First-principles data

1. Ti4VPd3 (P4/mmm), neutral Pd vacancy (site 2 of 2), 32-atom cell: PBEsol electronic DOS in a window of about ±0.4 eV centered on the Fermi energy 1.179 states/eV per atom, spin polarization ratio near the Fermi energy 0.07 %
2. BaAl4 (I4/mmm), K substituting for Ba, 11.1% K: PBEsol electronic DOS in a window of about ±0.4 eV centered on the Fermi energy 0.277 states/eV per atom